Sn4TiS2Se8 (P3m1), neutral S_Se (site 4 of 8), 45-atom cell, from the pure elements by rVV10 => energy of formation -0.34 eV
Al2Ga5As5Sb2 (P1), neutral Al_As (site 3 of 5), 28-atom cell, from the pure elements by PET-MAD-S 1.6 (machine-learned potential) => energy of formation 3.02 eV